First-principles data

Si2CGe(11-20) surface [#186], thickness t = 3.4 Å | DFT (PBEsol) | work function 4.52 eV
IrCoSi4(11-20) surface [#166], thickness t = 7.8 Å | DFT (PBE) | work function 4.87 eV
CoNiB2(010) surface [#38], thickness t = 7.2 Å | DFT (PBEsol) | work function 5.10 eV
Ni2GeSi [P21/m], (010) surface, 6.8 Å film | PW91 | work function 4.65 eV
C54-titanium disilicide(001) surface, thickness t = 8.6 Å | DFT (PBE) | work function 3.68 eV [experiment: TiSi2 (Fddd): work function 3.95 eV]
FeNiB2, (010) film, about 9 Å thick (on the ordered crystal's own axes), with Pd for the outermost Fe | DFT (PBEsol) | work function 5.22 eV
NbBi(110) surface [#109], thickness t = 6.8 Å | AM05 | work function 3.80 eV
Hf2TiC3(010) surface [#65], thickness t = 13.5 Å | r²SCAN+rVV10 | work function 4.38 eV